Simulation summary

Q: What does transition-state theory on rev-vdW-DF2//r2SCAN+rVV10 give for the reaction RuCp2 → C10H9Ru* + H* (by C-H scission; RuCp2 = bis(cyclopentadienyl)ruthenium) at a full inhibitor layer of acetic acid (bound by AcOH → C2H3O2* + ½ H2; 7.6 per nm²) on bare Ru(0001) (1.57 nm² cell, gas at 10 Pa) (remark: not checked against measurements; from a constrained structure, not a true saddle; the inhibitors move aside, over an unknown barrier; with estimated vibrations)?
A: The log10(k/s⁻¹) from the adsorbed state at 250 °C is -48.7.

Task: estimate the transition-state theory on HSE06-D3(BJ)//r2SCAN+rVV10 result for the reaction Ru(tmm)(CO)3 → Ru(tmm)(CO)2* + CO (Ru(tmm)(CO)3 = tricarbonyl(trimethylenemethane)ruthenium) at a full inhibitor layer of (3-aminopropyl)triethoxysilane (bound by APTES + H* → SiC7H18NO2* + C2H6O; 1.4 per nm²), less one molecule per cell, on a-SiO$_2$ slab with 4.1 surface OH per nm² (1.45 nm² supercell, gas pressure 10 Pa) (remark: not checked against measurements; one patch of a glass that a learned potential made; the slab has a lower form; with estimated vibrations).
Answer: log10(k/s⁻¹) from the adsorbed state at 250 °C -6.0

Q: What does transition-state theory on ωB97M-V//r2SCAN+rVV10 give for the reaction WF6 → WF5* + F* on a-HfO$_2$ slab with 6.7 surface OH per nm² (1.19 nm² supercell, gas pressure 10 Pa) (remark: r2SCAN+rVV10 missed its lab check on sticking probabilities; a higher saddle may lie on the way; includes a rearrangement of the surface; one patch of a glass that a learned potential made; other bonds change too)?
A: The log10(k/s⁻¹) from the adsorbed state at 250 °C is 4.3.

Task: estimate the transition-state theory on HSE06-D3(BJ)//r2SCAN+rVV10 result for the reaction MoCl5 → MoCl4* + Cl* at a full inhibitor layer of ethanol (bound by EtOH + OH* → C2H5O* + H2O; 4.7 per nm²), less one molecule per cell, on a-Ta$_2$O$_5$ slab with 4.7 surface OH per nm² (1.27 nm² supercell, gas pressure 10 Pa) (remark: not checked against measurements; from a constrained structure, not a true saddle; one patch of a glass that a learned potential made; the slab has a lower form; with estimated vibrations).
Answer: log10(k/s⁻¹) from the adsorbed state at 400 °C 3.7

Task: estimate the transition-state theory on rev-vdW-DF2//r2SCAN+rVV10 result for the reaction [C2H5O]* + Ru(dmbd)(CO)3 → [C2H5O]Ru(dmbd)(CO)2* + CO (Ru(dmbd)(CO)3 = tricarbonyl(2,3-dimethylbutadiene)ruthenium) at a full inhibitor layer of ethanol (bound by EtOH → C2H5O* + ½ H2; 6.7 per nm²), less one molecule per cell, on clean TiN(100) surface (1.78 nm² supercell, gas pressure 10 Pa) (remark: not checked against measurements; a higher saddle may lie on the way; an unconfirmed saddle; its electronic state is in doubt; with estimated vibrations).
Answer: log10(k/s⁻¹) from the adsorbed state at 250 °C -16.0

Q: What does transition-state theory on ωB97M-V//r2SCAN+rVV10 give for the reaction N-H* + Hf(MeCp)2Me(OMe) → N-Hf(MeCp)2Me* + MeOH (Hf(MeCp)2Me(OMe) = methoxo(methyl)bis(methylcyclopentadienyl)hafnium) at a full inhibitor layer of acetylacetone (enol) (bound by Hacac + NH2* → C5H7O2* + NH3; 3.4 per nm²) on amorphous Si$_3$N$_4$ surface with 4.3 NH$_2$ nm⁻² and 4.3 NH nm⁻² (1.16 nm² supercell, gas pressure 10 Pa) (remark: not checked against measurements; from a constrained structure, not a true saddle; its edge-sharing tetrahedra may be unusually reactive; one patch of a glass that a learned potential made; the slab has a lower form; with estimated vibrations)?
A: The log10(k/s⁻¹) from the adsorbed state at 250 °C is -71.9.

Task: estimate the transition-state theory on rev-vdW-DF2//r2SCAN+rVV10 result for the reaction MoOF4 → MoOF4* (between the inhibitors) at a full inhibitor layer of butanethiol (bound by BuSH → C4H9S* + ½ H2; 5.9 per nm²), less one molecule per cell, on Mo (110), bare (1.54 nm² supercell, gas pressure 10 Pa) (remark: not checked against measurements; from a constrained structure, not a true saddle; the adsorbed precursor is ionized, so this holds only at about one per cell; the inhibitors move aside, over an unknown barrier; the top may be a constrained point on the way into the layer; with estimated vibrations).
Answer: log10(k/s⁻¹) from the adsorbed state at 400 °C 9.6

Task: estimate the transition-state theory on optB88-vdW//r2SCAN+rVV10 result for the reaction O-H* + Ru(tmm)(CO)3 → O-Ru(CO)3(tmm·H)* (Ru(tmm)(CO)3 = tricarbonyl(trimethylenemethane)ruthenium) at a full inhibitor layer of aniline (bound by aniline + OH* → C6H6N* + H2O; 2.3 per nm²) on hydroxylated monoclinic ZrO$_2$($\bar{1}$11) with 4.5 bridging OH nm⁻² (1.33 nm² supercell, gas pressure 10 Pa) (remark: not checked against measurements; from a constrained structure, not a true saddle; the true top may be higher; with estimated vibrations).
Answer: log10(k/s⁻¹) from the adsorbed state at 250 °C -3.7

Task: estimate the transition-state theory on optB88-vdW//r2SCAN+rVV10 result for the reaction [C2H5S]* + Hf(NMe2)4 → NMe2* + [C2H5S]Hf(NMe2)3 (Hf(NMe2)4 = tetrakis(dimethylamido)hafnium) at a full inhibitor layer of ethanethiol (bound by EtSH → C2H5S* + ½ H2; 6.1 per nm²) on W (110), bare (1.48 nm² supercell, gas pressure 10 Pa) (remark: not checked against measurements; from a constrained structure, not a true saddle; with estimated vibrations).
Answer: log10(k/s⁻¹) from the adsorbed state at 250 °C -42.0

Task: estimate the transition-state theory on optB88-vdW//r2SCAN+rVV10 result for the reaction Hf(NMe2)4 → Hf(NMe2)3* + NMe2* (Hf(NMe2)4 = tetrakis(dimethylamido)hafnium) at a full inhibitor layer of butylphosphonic acid (bound by BuPO3H2 → PC4H10O3* + ½ H2; 5.4 per nm²) on Cu (111), bare (1.48 nm² supercell, gas pressure 10 Pa) (remark: not checked against measurements; a surface atom is drawn up, over an unknown barrier; from a constrained structure, not a true saddle; its electronic state is in doubt; with estimated vibrations).
Answer: log10(k/s⁻¹) from the adsorbed state at 250 °C -26.1

Task: estimate the transition-state theory on optB88-vdW//r2SCAN+rVV10 result for the reaction Si-H* + GeCl4 → Si-GeCl3* + HCl on Si(100)-2×1:H, with a single H on every dimer atom (1.18 nm² supercell, gas pressure 10 Pa) (remark: r2SCAN+rVV10 missed its lab check on sticking probabilities; other bonds change too; with estimated vibrations).
Answer: log10(k/s⁻¹) from the adsorbed state at 250 °C -0.6

Q: What does transition-state theory on HSE06-D3(BJ)//r2SCAN+rVV10 give for the reaction O-H* + butanal → O-(butanal·H)* on a-Al$_2$O$_3$ slab with 7.2 surface OH per nm² (1.11 nm² supercell, gas pressure 10 Pa) (remark: r2SCAN+rVV10 missed its lab check on sticking probabilities; includes a surface proton's move; one patch of a glass that a learned potential made; other bonds change too; the slab has a lower form; with estimated vibrations)?
A: The log10(k/s⁻¹) from the adsorbed state at 250 °C is 2.7.

Q: What does transition-state theory on optB88-vdW//r2SCAN+rVV10 give for the reaction Ru(tmm)(CO)3 → Ru(tmm)(CO)2* + CO* (Ru(tmm)(CO)3 = tricarbonyl(trimethylenemethane)ruthenium) at a full inhibitor layer of pyridine (bound by pyridine → C5H4N* + H*; 3.8 per nm²), less one molecule per cell, on bare C54 TiSi$_2$(001) surface (1.57 nm² supercell, gas pressure 10 Pa) (remark: not checked against measurements; from a constrained structure, not a true saddle; the slab has a lower form; the top may be a constrained point on the way into the layer; with estimated vibrations)?
A: The log10(k/s⁻¹) from the adsorbed state at 250 °C is -13.2.

Task: estimate the transition-state theory on rev-vdW-DF2//r2SCAN+rVV10 result for the reaction Ru(acac)2(CO)2 → Ru(acac)2(CO)* + CO (Ru(acac)2(CO)2 = bis(acetylacetonato)dicarbonylruthenium) on AlN(0001) with three NH$_2$ and one NH$_3$ per four surface Al atoms (1.00 nm² supercell, gas pressure 10 Pa) (remark: this method missed its lab check on sticking probabilities; crowded by its periodic images; the polar slab has an unscreened field; with estimated vibrations).
Answer: log10(k/s⁻¹) from the adsorbed state at 250 °C -9.7

Task: estimate the transition-state theory on ωB97M-V//r2SCAN+rVV10 result for the reaction Si(nPr)(OMe)3 → Si(nPr)(OMe)2* + OMe* (Si(nPr)(OMe)3 = trimethoxy(propyl)silane) on amorphous TiO2 with 4.1 OH per nm² (1.46 nm² cell, gas at 10 Pa) (remark: r2SCAN+rVV10 missed its lab check on sticking probabilities; one patch of a glass that a learned potential made).
Answer: log10(k/s⁻¹) from the adsorbed state at 250 °C 8.2

Q: What does transition-state theory on rev-vdW-DF2//r2SCAN+rVV10 give for the reaction SiMe2(NMe2)2 → SiMe2(NMe2)* + NMe2* (SiMe2(NMe2)2 = bis(dimethylamino)dimethylsilane) on a-MoO$_3$ surface (4.1 OH nm⁻²) representing the native oxide of molybdenum (1.46 nm² supercell, gas pressure 10 Pa) (remark: this method missed its lab check on sticking probabilities; a structure isn't fully relaxed; an electron probably moves on adsorption; one patch of a glass that a learned potential made; the adsorbed molecule is an ion; with estimated vibrations)?
A: The log10(k/s⁻¹) from the adsorbed state at 250 °C is 1.6.